Relaxed structures from a DFT study of the aqueous cleavage of the Sc-O bond of ScF2(H2O)-OSc(OH)2(H2O) (a cluster model of Sc2O3) by HF2⁻; 3 further explicit waters

They can include metastable forms and fragments. Learned potentials proposed many of the starting structures.

The reactants' complex (4 F, 13 H, 8 O and 2 Sc atoms, charge -1, singlet), relaxed in B3LYP-D4 in a continuum of water:
27
pbc="F F F"
O 1.251 -0.832 2.937
Sc 1.064 0.259 0.961
O 2.547 1.425 1.537
O 2.079 -1.148 -0.08
O 0.535 1.331 -0.795
Sc -0.274 0.704 -2.555
O -0.738 -1.034 0.874
F 0.872 0.976 -4.07
F -1.432 2.236 -2.81
F -1.476 -2.495 -1.17
F -2.592 0.404 1.839
O -0.408 1.56 2.079
O -2.067 -0.505 -2.531
O 0.601 -1.289 -2.195
H 1.558 -0.324 3.704
H 2.599 1.963 2.338
H 3.035 -1.073 -0.207
H 0.47 -1.324 3.239
H -1.565 -0.57 1.213
H 0.474 2.286 -0.643
H -0.446 2.488 1.805
H -1.009 -1.609 0.107
H -1.362 1.192 2.02
H -2.921 -0.091 -2.334
H -1.981 -1.353 -1.967
H 1.279 -1.261 -1.435
H -0.092 -1.918 -1.862

An intermediate (4 F, 13 H, 8 O and 2 Sc atoms, charge -1, singlet), relaxed in B3LYP-D4 in a continuum of water:
27
pbc="F F F"
O -1.203 -2.552 2.199
Sc -0.771 -1.26 0.78
O -1.083 -1.374 -1.202
O -2.83 -0.424 0.947
O 0.042 0.567 1.152
Sc 0.838 2.063 -0.209
O 1.164 -2.251 0.595
F 1.85 3.176 -1.474
F -0.949 2.541 -0.925
F 2.898 -1.054 -0.764
F 0.894 3.337 1.272
O -2.832 0.729 -1.462
O 2.837 1.198 0.43
O 0.905 0.372 -1.709
H -2.071 -2.601 2.623
H -1.096 -2.178 -1.739
H -3.056 0.113 1.722
H -3.009 0.136 0.139
H 1.571 -2.607 1.399
H 0.016 0.894 2.063
H -2.185 1.46 -1.312
H 1.902 -1.799 0.058
H -2.251 -0.057 -1.607
H 2.986 0.297 0.007
H 3.609 1.736 0.197
H 1.69 -0.204 -1.513
H 0.135 -0.258 -1.667

An intermediate (4 F, 13 H, 8 O and 2 Sc atoms, charge -1, singlet), relaxed in B3LYP-D4 in a continuum of water:
27
pbc="F F F"
O -2.271 -0.286 -1.074
Sc -0.728 -1.534 -0.141
O 0.721 -0.948 -1.409
O 0.669 -2.479 1.273
O -0.901 -0.187 1.391
Sc 0.658 1.126 2.191
O 1.833 0.843 0.238
F -0.284 2.608 1.198
F 2.202 2.238 2.721
F -0.324 1.38 3.872
F 1.565 -0.616 2.762
O -1.431 2.198 -1.163
O -1.637 -3.199 -0.6
O 0.437 1.246 -2.955
H -2.601 -0.531 -1.952
H 1.502 0.163 -0.416
H 1.358 -3.082 0.956
H 1.106 -1.814 1.887
H -1.755 0.268 1.429
H 2.771 0.641 0.373
H 0.578 0.409 -2.436
H -0.99 2.368 -0.292
H 1.359 -1.584 -1.765
H -2.022 0.693 -1.114
H -2.417 -3.614 -0.209
H 1.302 1.683 -2.966
H -0.701 2.008 -1.799

An intermediate (4 F, 13 H, 8 O and 2 Sc atoms, charge -1, singlet), relaxed in B3LYP-D4 in a continuum of water:
27
pbc="F F F"
O -0.627 -2.282 1.018
Sc 0.938 -0.708 0.703
O 0.877 -1.053 -1.304
O 2.033 1.192 0.505
O -0.735 0.553 0.703
Sc -1.4 2.061 -0.695
O -0.121 1.104 -2.331
F -1.875 3.385 -2.094
F 0.364 2.984 -0.221
F -2.481 2.944 0.695
F -2.813 0.723 -1.253
O 2.486 -1.85 1.162
O -1.81 -1.788 -1.373
O 0.824 -0.33 2.953
H -0.32 -3.201 1.066
H -0.626 0.863 -3.121
H 2.823 1.211 -0.056
H 1.442 1.949 0.205
H -1.503 0.173 1.152
H 0.316 0.248 -2.013
H 0.379 0.478 3.254
H -2.231 -0.896 -1.325
H 1.591 -1.505 -1.776
H -1.226 -2.229 0.225
H -0.864 -1.587 -1.566
H 1.63 -0.407 3.488
H 2.928 -2.032 2.001

An intermediate (4 F, 13 H, 8 O and 2 Sc atoms, charge -1, singlet), relaxed in B3LYP-D4 in a continuum of water:
27
pbc="F F F"
O -0.01 -2.329 0.242
Sc -1.444 -0.815 0.858
O -0.962 0.858 1.916
O -2.994 -0.601 -0.332
O -0.186 0.307 -0.762
Sc 2.161 0.733 -0.532
O 1.638 0.804 1.641
F 2.268 0.604 -2.513
F 4.041 1.015 -0.165
F 1.622 2.652 -0.532
F 2.224 -1.28 -0.342
O -0.011 -0.551 -3.273
O -2.132 -1.923 2.326
O -1.012 2.794 -0.025
H 0.909 -1.994 0.007
H 1.972 0.074 2.184
H -3.864 -0.965 -0.114
H -0.05 2.962 -0.139
H -0.607 1.205 -0.769
H 0.646 0.861 1.835
H -1.065 2.259 0.805
H 0.079 -1.513 -3.348
H -1.29 0.968 2.82
H 0.098 -3.113 0.801
H -2.65 -2.737 2.289
H -0.292 -0.069 -1.683
H 0.911 -0.207 -3.196

An intermediate (4 F, 13 H, 8 O and 2 Sc atoms, charge -1, singlet), relaxed in B3LYP-D4 in a continuum of water:
27
pbc="F F F"
O 0.38 -2.357 0.158
Sc -0.938 -0.745 0.968
O 0.546 0.244 1.927
O -2.321 0.734 1.077
O 0.007 0.339 -0.979
Sc 2.281 0.596 -1.609
O 2.475 1.163 0.542
F 1.701 -0.018 -3.383
F 4.195 0.782 -1.948
F 2.435 -1.305 -0.898
F 1.826 2.493 -1.929
O -1.552 -2.006 2.359
O -2.247 -1.589 -0.716
O -1.325 2.563 -0.53
H 0.642 -3.046 0.788
H 0.789 0.007 2.833
H -3.251 0.558 0.88
H -0.818 3.212 -0.02
H -0.408 1.257 -0.917
H 2.519 2.118 0.699
H -1.793 1.986 0.15
H -2.268 -1.79 2.972
H 1.717 0.809 1.143
H 1.225 -2.004 -0.253
H -3.193 -1.379 -0.687
H -0.433 -0.081 -1.737
H -2.191 -2.542 -0.891

An intermediate (4 F, 13 H, 8 O and 2 Sc atoms, charge -1, singlet), relaxed in B3LYP-D4 in a continuum of water:
27
pbc="F F F"
O -0.775 2.657 1.311
Sc 0.724 0.951 0.95
O 1.892 2.059 2.115
O 1.362 1.887 -0.913
O -0.888 0.284 -0.227
Sc -1.589 -1.668 -0.681
O 1.974 -0.631 0.715
F -1.728 -2.024 1.294
F -1.942 -3.497 -1.332
F 0.849 0.605 -2.963
F -3.436 -1.053 -0.915
O -0.327 -0.216 2.522
O 0.55 -2.354 -0.54
O -1.023 -1.04 -2.744
H -1.721 2.46 1.217
H 1.702 2.935 2.475
H 2.262 2.24 -0.978
H -0.692 3.199 2.11
H 2.831 -0.492 0.288
H -1.234 0.95 -0.838
H -0.879 -0.954 2.135
H 1.171 -1.712 -0.042
H 0.21 -0.612 3.225
H 0.682 -3.228 -0.144
H 1.17 1.361 -1.782
H -0.894 -1.729 -3.412
H -0.25 -0.378 -2.846

The products' complex (4 F, 13 H, 8 O and 2 Sc atoms, charge -1, singlet), relaxed in B3LYP-D4 in a continuum of water:
27
pbc="F F F"
O 0.395 -1.299 -0.921
Sc -1.281 0.198 -1.004
O 0.079 1.692 -1
O -2.907 1.245 -1.479
O -0.921 -0.148 -3.237
Sc 2.62 0.372 2.095
O 0.569 -0.498 2.481
F 3.304 -1.243 2.992
F 2.386 1.463 3.736
F 2.505 -0.503 0.252
F 4.374 1.161 1.659
O -2.495 -1.739 -1.249
O -1.473 0.021 1.001
O 1.497 2.024 1.107
H 1.232 -1.008 -0.448
H 0.54 -1.451 2.647
H -3.781 0.843 -1.57
H 1.018 2.647 1.672
H -0.409 -0.924 -3.516
H -0.247 -0.285 1.904
H 0.526 1.986 -1.806
H -2.411 -2.393 -0.536
H 0.938 1.905 0.256
H 0.19 -2.188 -0.598
H -2.192 0.459 1.476
H -1.68 -0.098 -3.84
H -2.375 -2.238 -2.073

The reactants' complex (4 F, 13 H, 8 O and 2 Sc atoms, charge -1, singlet), relaxed in B3LYP-D4 in a continuum of water:
27
pbc="F F F"
O -0.687 -0.068 -3.716
Sc 1.033 0.019 1.725
O 2.141 0.587 3.234
O 2.196 -1.343 0.798
O 1.081 1.211 0.038
Sc 0.288 0.739 -1.852
O -0.498 -1.503 1.956
F 1.928 0.844 -2.894
F -0.36 2.548 -2.143
F -1.401 -2.279 -0.233
F -2.447 1.585 0.932
O -0.599 1.281 2.529
O -1.684 0.202 -1.026
O 0.758 -1.396 -1.404
H -1.653 -0.005 -3.794
H 3.059 0.299 3.331
H 2.376 -2.217 1.171
H -0.331 0.178 -4.585
H -1.254 -1.273 2.519
H 1.046 2.162 0.219
H -1.391 1.439 1.881
H -0.889 -1.867 1.08
H -0.347 2.146 2.882
H -2.008 0.769 -0.248
H -1.722 -0.741 -0.716
H 1.411 -1.455 -0.639
H -0.045 -1.863 -1.045

The reactants' complex (4 F, 13 H, 8 O and 2 Sc atoms, charge -1, singlet), relaxed in B3LYP-D4 in a continuum of water:
27
pbc="F F F"
O 2.602 0.856 1.105
Sc 0.471 0.734 1.497
O 1.449 -1.214 -2.02
O 0.463 -1.238 1.806
O 0.178 1.023 -0.517
Sc -0.509 -0.332 -2.033
O -1.684 0.909 1.833
F -0.205 1.048 -3.369
F -1.077 -1.727 -3.28
F 3.441 -0.51 -0.767
F -3.265 -0.521 0.496
O 0.713 1.987 3.007
O -2.591 0.383 -1.768
O -1.062 -1.692 -0.334
H 1.651 -2.03 -2.499
H 2.294 -0.926 -1.499
H 1.286 -1.74 1.895
H 3.232 0.831 1.84
H -2.356 0.339 1.329
H 0.492 1.859 -0.893
H 2.991 0.287 0.338
H -2.009 1.004 2.741
H 1.573 2.308 3.31
H -2.727 1.341 -1.837
H -2.977 0.099 -0.878
H -0.437 -1.658 0.448
H -1.937 -1.42 0.047
